DFT results

Calculations on Na$_{3}$BiS$_{4}$ in No. 217 with PET-MAD-S 1.6+D3(BJ) (machine-learned potential) yield an elastic tensor component C$_{11}$ of 32.70 GPa, an elastic tensor component C$_{12}$ of 20.63 GPa and an elastic tensor component C$_{44}$ of -0.22 GPa. With DFT-PBEsol, we obtain for Ba$_{2}$LaBiO$_{6}$ in No. 148 (remark: doubtful: the cell is unstable against strain in DFT) an elastic tensor component C$_{11}$ of 164.3 GPa, an elastic tensor component C$_{12}$ of 116.2 GPa, an elastic tensor component C$_{13}$ of 77.90 GPa, an elastic tensor component C$_{33}$ of 156.6 GPa and an elastic tensor component C$_{44}$ of -2.50 GPa. With PET-OMAD-S (machine-learned potential), we obtain for InSn7 in I-42m an elastic tensor component C$_{11}$ of 80.17 GPa, an elastic tensor component C$_{12}$ of 41.72 GPa, an elastic tensor component C$_{13}$ of 31.46 GPa, an elastic tensor component C$_{33}$ of 98.30 GPa and an elastic tensor component C$_{44}$ of 14.56 GPa. With DFT-PBEsol, we obtain for YGaP$_{2}$ in No. 115 (remark: doubtful: the cell is unstable against strain in DFT) an elastic tensor component C$_{11}$ of 103.0 GPa, an elastic tensor component C$_{12}$ of 29.11 GPa, an elastic tensor component C$_{13}$ of 54.23 GPa, an elastic tensor component C$_{33}$ of 116.9 GPa and an elastic tensor component C$_{44}$ of -17.08 GPa.